crystal	case	functional	remark	desorption energy of the etch product [eV]
fluorinated m-HfO2(-111) with 18.3 F/nm²	reaction Hf(CF3COO)* + 3 F* → Hf vacancy + HfF3(CF3COO)(g) at a top Hf atom (originally bonded to already come out onto the surface, 6.3 Å from its site, and has 6 F), rebuilt surface, 1.31 nm² simulation cell	RPBE//r²SCAN+rVV10	not checked against measurements; the surface has many rebuilt forms, and lower ones may exist; the surface is metastable, as it has a lower form	0.20
F-terminated β-Ga2O3(010) (11.6 F/nm²)	reaction Ga(NMe2)2* + F* → Ga vacancy + GaF(NMe2)2(g) at a top Ga atom (originally bonded to 3 F and 2 O), surface unit cell of 1.37 nm²	RPBE//r²SCAN+rVV10	not checked against measurements; a state may be metastable; the surface is metastable, as it has a lower form	2.05
GaF3(01-12) plus one GaF3 unit	reaction Ga(hfac)3* → Ga(hfac)3(g) at the added Ga atom (originally bonded to 6 F), surface unit cell of 2.01 nm²	r²SCAN+rVV10	not checked against measurements; a state may be metastable	2.65
F-terminated α-Al2O3(0001) (10.2 F/nm²)	reaction Al(CO)* + 3 F* → Al vacancy + AlF3(CO)(g) at a top Al atom (originally bonded to 3 F and 3 O), rebuilt surface, 1.37 nm² simulation cell	HSE06-D3(BJ)//r²SCAN+rVV10	not checked against measurements; the starting site has a lower form; the surface has many rebuilt forms, and lower ones may exist	4.70
amorphous AlF3	reaction Al(Me2amd)2* + F* → Al vacancy + AlF(Me2amd)2(g) (Me2amd = N,N'-dimethylacetamidinate) at a top Al atom (originally bonded to 5 F), surface unit cell of 1.39 nm²	HSE06-D3(BJ)//r²SCAN+rVV10	not checked against measurements; one site of one small amorphous model	4.21
fluorinated w-ZnO(10-10) (11.9 F/nm²)	reaction Zn(CF3COO)* + F* → Zn vacancy + ZnF(CF3COO)(g) at a top Zn atom (originally bonded to 4 F and 1 O), surface unit cell of 1.34 nm²	r²SCAN+rVV10	not checked against measurements; the surface is metastable, as it has a lower form	2.98
β-ZrF4 (100) surface	reaction ZrH4* → Zr vacancy + ZrH4(g) at a top Zr atom (originally bonded to 6 F), surface unit cell of 1.54 nm²	r²SCAN+rVV10	not checked against measurements	4.12